First-principles data

model 3 of the SiO$_2$/Si(001) interface, Si atom (bonded to 1 O at 1.64 Å and 3 Si at 2.33 to 2.35 Å; 2.9 Å from the defect's centre; 2.4 Å into the Si from the interface) at a regular Si-Si bond with added F (charge -1; 0.4 Å into the Si from the interface) in a stack by r2SCAN ΔSCF on HSE06 geometries (remark: atoms' shifts narrowly missed their lab check; one small model of the interface; the passivant doesn't stay bonded at the defect; the named bond stays whole, and another breaks; the frozen core made Si's shifts 12% too large in test molecules) → Si 2p core-level shift relative to the mean binding energy inside defect-free Si 0.22 eV